Calculated properties

At the DFT-PBEsol level, LaPdAs2 [R-3m] shows an elastic stiffness coefficient c$_{13}$ of 76.14 GPa, an elastic stiffness coefficient c$_{33}$ of 116.8 GPa, an elastic stiffness coefficient c$_{44}$ of 23.37 GPa, a directionally averaged bare plasma frequency of 3.474 eV, an in-plane Drude plasma frequency of 3.885 eV and an intraband plasma energy for polarisation parallel to the c axis of 2.456 eV.

According to DFT-PBEsol, Co$_{2}$Sr$_{3}$O$_{6}$ [No. 139] has an elastic stiffness coefficient c$_{13}$ of 73.87 GPa, an elastic stiffness coefficient c$_{33}$ of 198.8 GPa, an elastic stiffness coefficient c$_{44}$ of 62.07 GPa, a maximum local spin moment of 1.831 μB, a Poisson's ratio (Voigt–Reuss–Hill average) of 0.267 and a v$_{L}$ (polycrystal) of 6.193 km s⁻¹.